Calculated properties

- one H2S molecule on freestanding N-doped porous graphene (pore of one missing six-atom ring, 6 substitutional N atoms at the rim), in its physisorption well on the way out: r2SCAN+rVV10 (remark: the molecule can also react with the sheet) longest S-H bond length in the molecule 1.343 Å, largest displacement of an atom of the sheet 0.03 Å, net spin moment 0.00 μB